Compound; Space group; System; Method; Remark; ΔEc relative to GaN (HSE06) [eV]; HSE06 valence band offset (hole barrier) from GaN [eV]; Lower of the electron and hole barriers from GaN (HSE06, most stable facet) [eV]
(01-12) Ba3Mo2O9 surface; R-3c, #167; -; band alignment (HSE06, as a correction to r2SCAN); -; 0.59; 0.57; 0.57
Ho3ScO6; R-3; (21-34) surface; band alignment (HSE06, as a correction to r2SCAN); 4f levels left out; 2.95; -0.06; -0.06